| Crystal | Space group | Case | Method | Remark | Result |
|---|---|---|---|---|---|
| AlN | Fm-3m | Si substituting for Al, 1 in 16 | PBE | doubtful: the moment doesn't fit the electron count, so bands are partly filled on this k-mesh | total magnetization of the cell 0.594 Bohr magnetons; maximum atom-resolved spin moment 0.157 Bohr magnetons |
| MgZn2Te3 | P3m1, No. 156 | Sb_Mg, 1 of 4 replaced | r2SCAN | doubtful: the moment doesn't fit the electron count, so bands are partly filled on this k-mesh | total magnetization of the cell 0.777 Bohr magnetons; maximum atom-resolved spin moment 0.227 Bohr magnetons |
| InGaZnO4 | R3m, No. 160 | Cd_Ga, 1 of 4 replaced | r2SCAN | - | total magnetization of the cell 1 Bohr magnetons; maximum atom-resolved spin moment 0.261 Bohr magnetons |
| SnSSe | P63mc, No. 186 | As_Se, +1.6% biaxial strain in the (0001) plane (indexed on the ordered cell), 1 in 8 | rev-vdW-DF2 | - | total magnetization of the cell 1 Bohr magnetons; maximum atom-resolved spin moment 0.209 Bohr magnetons |
| InCl | Cmcm, No. 63 | H_i^0, 24 atoms per supercell | PBEsol | - | total magnetization of the cell 0.936 Bohr magnetons; maximum atom-resolved spin moment 0.126 Bohr magnetons |
| ScInN2 | R-3m, No. 166 | V_Sc^0, 28 atoms per supercell | HSE06 | doubtful | total magnetization of the cell 3 Bohr magnetons |
| PdNiAuAg | Cm, No. 8 | Cu_Pd, Cu doping level: 16.7% | PBE | - | total magnetization of the cell 2.105 Bohr magnetons; maximum atom-resolved spin moment 0.425 Bohr magnetons |
| rock-salt NaI | - | F_i^0, 32 atoms per supercell | LDA | doubtful | total magnetization of the cell 0.002 Bohr magnetons; maximum atom-resolved spin moment 0.000 Bohr magnetons |
| K2TaSbO6 | P4/mmm, No. 123 | N_O (next to 1 Sb and 1 Ta), N doping level: 8.33% | TPSS | - | total magnetization of the cell 1 Bohr magnetons; maximum atom-resolved spin moment 0.504 Bohr magnetons |
| TiSnS4 | P-3m1, No. 164 | Bi_S (next to 3 Ti), (0001)-oriented, in-plane biaxial strain of -1.2%, 1 of 16 sites doped | r²SCANh | doubtful | total magnetization of the cell 1 Bohr magnetons |
| hexagonal perovskite RbNiCl3 | - | Ni_i^0, 30 atoms per supercell | PBEsol | - | total magnetization of the cell 12 Bohr magnetons; maximum atom-resolved spin moment 1.416 Bohr magnetons |
| spinel CdCr2Se4 | Fd-3m, No. 227 | V_Cr^0, 28 atoms per supercell | r2SCAN | - | total magnetization of the cell 18 Bohr magnetons; maximum atom-resolved spin moment 3.167 Bohr magnetons |
| Al3GaN4 | P3m1, No. 156 | Si_Ga (site 1 of 2), Si doping level: 25% | LDA | doubtful | total magnetization of the cell 0.108 Bohr magnetons; maximum atom-resolved spin moment 0.052 Bohr magnetons |
| nordenskiöldine (CaB2SnO6) | - | Sb_Sn, 1 of 4 replaced | PBE | - | total magnetization of the cell 1 Bohr magnetons; maximum atom-resolved spin moment 0.259 Bohr magnetons |
| tetragonal SrTiO3 | I4/mcm | neutral Ti vacancy, 30-atom cell | LDA | doubtful: the moment doesn't fit the electron count, so bands are partly filled on this k-mesh | total magnetization of the cell 3.615 Bohr magnetons; maximum atom-resolved spin moment 0.441 Bohr magnetons |
| Sn2SeTe | R-3m, No. 166 | V_Se^0, 28 atoms per supercell | HSE06 | doubtful | total magnetization of the cell 0.000 Bohr magnetons |
| MgAgAs-type TiPtGe | - | Ti_Pt^0, 48 atoms per supercell | PBEsol | - | total magnetization of the cell 4 Bohr magnetons; maximum atom-resolved spin moment 1.012 Bohr magnetons |
| In5GaAlN7 | Cm, No. 8 | Si_N (site 2 of 7), 1 of 21 replaced | optB88-vdW | doubtful: the moment doesn't fit the electron count, so bands are partly filled on this k-mesh | total magnetization of the cell 0.625 Bohr magnetons; maximum atom-resolved spin moment 0.210 Bohr magnetons |
| InGaAl2O6 | R3 | Zn substituting for Al (site 2 of 2), 1 in 8 | PBE | doubtful | total magnetization of the cell 1 Bohr magnetons |
| Na2FeO4 | Cmcm | neutral O vacancy (4-fold site), 28-atom cell | PBE | - | total magnetization of the cell 8 Bohr magnetons; maximum atom-resolved spin moment 1.410 Bohr magnetons |
| MoO3-II | - | Ta_Mo, 1 of 8 replaced | rev-vdW-DF2 | - | total magnetization of the cell 1 Bohr magnetons; maximum atom-resolved spin moment 0.497 Bohr magnetons |
| Mg3SSeTe | P3m1, No. 156 | Sb_Mg (next to 1 S and 3 Se), 1 of 12 replaced | PBEsol | doubtful: the moment doesn't fit the electron count, so bands are partly filled on this k-mesh | total magnetization of the cell 0.765 Bohr magnetons; maximum atom-resolved spin moment 0.193 Bohr magnetons |
| MgZnO2 | Pm, No. 6 | N_O (site 3 of 6), 1 of 12 replaced | r2SCAN | - | total magnetization of the cell 1 Bohr magnetons; maximum atom-resolved spin moment 0.391 Bohr magnetons |
| α-Si3N4 | P31c, No. 159 | C_N (site 2 of 4), 1 of 16 replaced | PBE | doubtful: the moment doesn't fit the electron count, so bands are partly filled on this k-mesh | total magnetization of the cell 0.500 Bohr magnetons; maximum atom-resolved spin moment 0.399 Bohr magnetons |
| Ga5P2As3 | R3m | Si substituting for As (site 2 of 3), 1 in 12 | PBEsol | doubtful | total magnetization of the cell 0.488 Bohr magnetons; maximum atom-resolved spin moment 0.047 Bohr magnetons |
| K2NaCl3 | P-3m1, No. 164 | V_Cl^0 (next to 3 K and 3 Na), 24 atoms per supercell | PBE | - | total magnetization of the cell 0.944 Bohr magnetons; maximum atom-resolved spin moment 0.012 Bohr magnetons |
| CoNiF4 | Cmmm, No. 65 | Co_Ni^0, 24 atoms per supercell | PBE | - | total magnetization of the cell 3 Bohr magnetons; maximum atom-resolved spin moment 2.596 Bohr magnetons |
| Mg2SnSiN4 | I-4, No. 82 | Al_Sn, 1 of 4 replaced | PBEsol+D3 | doubtful: the moment doesn't fit the electron count, so bands are partly filled on this k-mesh | total magnetization of the cell 0.888 Bohr magnetons; maximum atom-resolved spin moment 0.069 Bohr magnetons |
| W4Se5S3 | Cm | Bi substituting for S (site 1 of 3), 1 in 6 | PBE0 | doubtful | total magnetization of the cell 0.000 Bohr magnetons; maximum atom-resolved spin moment 0.000 Bohr magnetons |
| HfTiO4 | Pmc21, No. 26 | Nb_Hf, 1 of 4 replaced | r2SCAN | doubtful: the moment doesn't fit the electron count, so bands are partly filled on this k-mesh | total magnetization of the cell 0.783 Bohr magnetons; maximum atom-resolved spin moment 0.160 Bohr magnetons |
| MnNiTi2O6 | R3, No. 146 | Cu_Ni, 1 of 4 replaced | r2SCAN | - | total magnetization of the cell 13 Bohr magnetons; maximum atom-resolved spin moment 3.971 Bohr magnetons |
| LiNbO3-type ScFeO3 | - | Fe_Sc^0, 40 atoms per supercell | PBE | - | total magnetization of the cell 5 Bohr magnetons; maximum atom-resolved spin moment 3.784 Bohr magnetons |